Vac_As-Zn_Ga in ZB gallium monoarsenide (charge -1, spin 1/2, about Cs symmetry, nucleus: As with 4 Ga at 2.44 to 2.52 Å, 5.96 Å from the atom with the most spin, mean of 2 alike) was studied in r2SCAN on HSE06 geometries (remark: this charge is never the stable one; the isotropic part lacks core polarization; in a test radical the isotropic part was over 25% off the all-electron value), where its ⁷⁵As isotropic hfcc equals 121 MHz and its ⁷⁵As anisotropic hyperfine constant b (A∥ = a + 2b) equals 7.89 MHz.